Computed values

The (0 0 1) surface plane of CaCl2-type PtO2 (4.7 Å film) was studied in LAK, where its work function φ equals 5.61 eV.

monoclinic Au4Y4Si3Ge (Cm, no. 8) was studied in DFT (PBEsol), where its transverse acoustic velocity v_T in polycrystalline form equals 2.311 km s⁻¹ and its Θ_D (elastic) equals 283.6 K.

A thin (110)-oriented layer of intermetallic MgY2Au (about 8 Å thick, with Hg for the outermost Au) was studied in r2SCAN meta-GGA, where its work function φ equals 3.87 eV.

A thin (0001)-oriented layer of Ge3N4 (about 8 Å thick) was studied in DFT (PBEsol), where its CBM depth below vacuum equals 5.26 eV.

A neutral vacancy on the selenium sublattice (next to 2 Mo and 1 Nb) in a sheet of niobium molybdenum selenide (NbMoSe4) (36-atom cell) was studied in r2SCAN meta-GGA, where its thickness excluding van der Waals radii equals 3.407 Å, its mean outward relaxation of the nearest neighbours around the defect equals 0.209 Å and its maximum host-atom displacement Δr_max equals 0.545 Å.

Zn3Se2Te (P63mc) was studied in Stillinger-Weber (force field), where its mean atomic volume equals 24.7 Å³/atom.

Within r2SCAN meta-GGA, the (100) surface of Pb4SnSe5 (C2/m) (6.2 Å film) is found to have a computed bandgap of 0.59 eV.

A neutral vacancy on the oxygen sublattice (site 1 of 4) in orthorhombic scandium gallium oxide (Sc3GaO6) (Cmc21, no. 36) (40-atom cell, from the pure elements) was studied in SevenNet-0 (machine-learned potential), where its E_f equals 4.91 eV.